With r2SCAN+rVV10, we obtain for the (110) surface of LiAgO2 (space group I4_122, No. 98) a surface energy of 1.03 J/m2.
Calculations on Y5Pd2Tl (space group Cmcm, No. 63) with r²SCAN yield a largest atomic moment of 0.12 μB, a magnetisation of 0.06 T, a size of the spin polarisation at Fermi level of 19 % and a lead of parallel spins over the best other order of 4 meV per magnetic atom.